At the PET-OMAD-S (machine-learned potential) level, ZrV5N6 in P-3m1 (remark: without LO-TO splitting) shows a highest-frequency Γ mode without LO–TO splitting of 633 cm-1.
According to r²SCAN, AsIn₆NP₄ in No. 156 (at p = 2 GPa) (remark: without LO-TO splitting) has a highest-frequency Γ mode without LO–TO splitting of 514 cm-1.
According to HSE12s, In₂PdY₃ in No. 164 (remark: without LO-TO splitting) has a highest-frequency Γ mode without LO–TO splitting of 177 cm-1.
At the r²SCAN level, SiTe₈V₄ in No. 216 (remark: doubtful; without LO-TO splitting) shows a highest-frequency Γ mode without LO–TO splitting of 294 cm-1.
According to GGA-PBEsol, CdHg₂S₅Zn₂ in No. 44 (remark: without LO-TO splitting) has a highest-frequency Γ mode without LO–TO splitting of 303 cm-1.
At the GGA-PBEsol level, B₂O₆PbSn in No. 148 (+1% uniaxial deformation along [0001]) (remark: without LO-TO splitting) shows a highest-frequency Γ mode without LO–TO splitting of 1215 cm-1.
According to GGA-PBEsol, Ga2AlN3 in I-4m2 (-2.25% biaxial strain in the (110) plane, other dimensions held) (remark: without LO-TO splitting) has a highest-frequency Γ mode without LO–TO splitting of 771 cm-1.
According to GGA-PBEsol, InLu₅O₁₂W in No. 1 (remark: without LO-TO splitting) has a highest-frequency Γ mode without LO–TO splitting of 802 cm-1.